{"formula": "Ca₃SrTaNbO₉", "sg": "P3m1, #156", "xc": "r²SCAN", "mass density [g/cm^3]": 4.601, "average nearest-neighbor distance [Å]": 2.063, "cell parameter a [Å]": 5.664, "lattice parameter c [Å]": 8.128, "average distance d_avg from Ca to the 9 nearest atoms [Å]": 2.724}
{"formula": "RbHS (rubidium hydrosulfide)", "sg": "P2₁/m, #11", "xc": "LDA", "theoretical min. direct gap [eV]": 2.621}
{"formula": "Li₂SrI₄", "sg": "C2/m, #12", "xc": "MS2", "remark": "doubtful: it includes the strain energy of another functional's geometry", "formation enthalpy [eV per atom]": -1.62}
{"formula": "Rb₂Cu₂TeSe", "sg": "Amm2, #38", "xc": "GGA-PBEsol", "atomic volume [A^3/atom]": 34.5}